DFT results

Calculations on the (100) surface of γ-TeO2 (thickness t = 6.4 Å) with GGA-PBEsol yield a surface energy of 0.51 J/m².

Calculations on bromine substituting for sulfur (BrS) (next to 1 Cu and 3 Ti) in Cu2CoTi3S8 in R-3m (1-in-16 replacement) with optPBE-vdW yield a density of states within about 0.4 eV of the Fermi level of 0.427 states/eV per atom, a spin polarisation near the Fermi level of -1.53 %, a net spin moment of the cell of 2.016 μB and a largest spin moment on one atom of 1.649 μB.